amorphous InGaZnO4, Ga atom (neighbours O at 1.84, 1.84 and 1.86 Å; nearest metal Zn at 2.80 Å; 1.63 Å from the defect) with the most spin in its sphere at an O vacancy (charge +1; the missing O was bonded to 2 Ga and 2 Zn; nearest metals Ga at 1.6 Å, Zn at 1.9 Å, Zn at 2.4 Å, Ga at 2.4 Å and Zn at 3.5 Å)
functional: LAK on r2SCAN geometries
remark: a learned potential made the glass; this form is never the stable one in HSE06
integrated s spin density within the atom's PAW sphere: 0.058 electrons
p-projected spin density integrated over the atomic PAW sphere: 0.086 electrons
l = 2 spin population in the atom's PAW augmentation sphere: 0.011 electrons